First-principles data

gas-phase reaction TiCl3(OH) → TiCl2(OH) + Cl | ωB97M-V//PBE0-D3(BJ) | DH_298 (bond dissociation enthalpy): 360.8 kJ mol⁻¹ | reaction Gibbs free energy at 298 K and 1 bar: 320 kJ mol⁻¹ | reaction Gibbs free energy at 500 K and 1 bar: 293 kJ mol⁻¹ | reaction Gibbs free energy at 700 K and 1 bar: 266 kJ mol⁻¹
the gas-phase reaction CCl4 → CCl3 + Cl | ωB97M(2)//PBE0-D3(BJ) | DH_298 (bond dissociation enthalpy): 286.4 kJ mol⁻¹
the gas-phase reaction ScCp2Br → ScCp2 + Br | PBE0-D3(BJ) (remark: not checked against measurements) | DH_298 (bond dissociation enthalpy): 418.9 kJ mol⁻¹ | ΔS of reaction at T = 298 K and p = 1 bar: 144 J/(mol K)
gas-phase reaction LaCl2(OtBu) → LaCl2 + OtBu | PBE0-D3(BJ) (remark: not checked against measurements) | DH_298 (bond dissociation enthalpy): 481.2 kJ mol⁻¹ | ΔS of reaction at T = 298 K and p = 1 bar: 164 J/(mol K)
gas-phase reaction GaH → Ga + H | PBE0-D3(BJ) (remark: not checked against measurements) | DH_298 (bond dissociation enthalpy): 262.9 kJ mol⁻¹ | ΔS of reaction at T = 298 K and p = 1 bar: 84 J/(mol K)
gas-phase reaction GaMe3(NCMe) → GaMe3 + MeCN, NCMe: acetonitrile | PBE0-D3(BJ) (remark: this method missed its lab check) | DH_298 (bond dissociation enthalpy): 40.3 kJ mol⁻¹ | ΔS of reaction at T = 298 K and p = 1 bar: 139 J/(mol K)
gas-phase reaction LaCp3(PH3) → LaCp3 + PH3 | CCSD(T)//PBE0-D3(BJ) (remark: not checked against measurements) | DH_298 (bond dissociation enthalpy): 49.8 kJ mol⁻¹
gas-phase reaction AsMe2(iPr) → AsMe2 + iPr | ωB97M-V//PBE0-D3(BJ) | DH_298 (bond dissociation enthalpy): 248.8 kJ mol⁻¹ | reaction Gibbs free energy at 298 K and 1 bar: 190 kJ mol⁻¹ | reaction Gibbs free energy at 500 K and 1 bar: 150 kJ mol⁻¹ | reaction Gibbs free energy at 700 K and 1 bar: 111 kJ mol⁻¹
the gas-phase reaction NbH5 → NbH4 + H | ωB97M-V//PBE0-D3(BJ) (remark: not checked against measurements) | DH_298 (bond dissociation enthalpy): 228.6 kJ mol⁻¹ | reaction Gibbs free energy at 298 K and 1 bar: 199 kJ mol⁻¹ | reaction Gibbs free energy at 500 K and 1 bar: 178 kJ mol⁻¹ | reaction Gibbs free energy at 700 K and 1 bar: 157 kJ mol⁻¹
gas-phase reaction SiH3(NsBu2) → SiH3 + NsBu2 | ωB97M(2)//PBE0-D3(BJ) (remark: not checked against measurements) | DH_298 (bond dissociation enthalpy): 367.1 kJ mol⁻¹
gas-phase reaction Al(nPr)Cl2 → AlCl2 + nPr | CCSD(T)//PBE0-D3(BJ) (remark: not checked against measurements) | DH_298 (bond dissociation enthalpy): 331.8 kJ mol⁻¹
the gas-phase reaction Ga(NMe2)2(OiPr) → Ga(NMe2)(OiPr) + NMe2 | CCSD(T)//PBE0-D3(BJ) (remark: not checked against measurements) | DH_298 (bond dissociation enthalpy): 312.5 kJ mol⁻¹
the gas-phase reaction Ti(NEt2)(OMe)3 → Ti(OMe)3 + NEt2 | ωB97M-V//PBE0-D3(BJ) (remark: not checked against measurements; unsure, as CCSD(T) disagrees) | DH_298 (bond dissociation enthalpy): 273.5 kJ mol⁻¹ | reaction Gibbs free energy at 298 K and 1 bar: 208 kJ mol⁻¹ | reaction Gibbs free energy at 500 K and 1 bar: 162 kJ mol⁻¹ | reaction Gibbs free energy at 700 K and 1 bar: 116 kJ mol⁻¹
gas-phase reaction HfCl4(NMe3) → HfCl4 + NMe3 | PBE0-D3(BJ) (remark: not checked against measurements) | DH_298 (bond dissociation enthalpy): 95.0 kJ mol⁻¹ | ΔS of reaction at T = 298 K and p = 1 bar: 171 J/(mol K)
gas-phase reaction HfCl3(SMe) → HfCl3 + SMe | ωB97M-V//PBE0-D3(BJ) (remark: not checked against measurements) | DH_298 (bond dissociation enthalpy): 367.6 kJ mol⁻¹ | reaction Gibbs free energy at 298 K and 1 bar: 321 kJ mol⁻¹ | reaction Gibbs free energy at 500 K and 1 bar: 287 kJ mol⁻¹ | reaction Gibbs free energy at 700 K and 1 bar: 254 kJ mol⁻¹
the gas-phase reaction CoCp(CO)(PEt3) → CoCp(PEt3) + CO | PBE0-D3(BJ) (remark: this method missed its lab check; the functionals disagree widely) | DH_298 (bond dissociation enthalpy): 143.9 kJ mol⁻¹ | ΔS of reaction at T = 298 K and p = 1 bar: 187 J/(mol K)